DFT results

Q: What does r2SCAN+rVV10 give for an Al atom (bonded to O and 2 C, and to O of the surface) of intact adsorbed AlMe2(OiPr) on hydroxyl-terminated α-Al2O3(0001) at a bridging OH coverage of 15.3 nm⁻² (surface coverage 0.73 nm⁻²)?
A: The Al–O bond length is 1.78 Å, the minimum Al–C bond length is 1.97 Å, the maximum Al–C bond length is 1.98 Å, the Al–O(surf) bond length is 1.91 Å and the height above the topmost non-hydrogen atom of the adsorbate-free surface is 2.0 Å.

Q: What does RPBE at r2SCAN's lattice give for aluminum replacing silicon in sinoite (Si2N2O) (defect charge -1, C1 point symmetry)?
A: The Al–O bond length at the defect is 1.733 Å.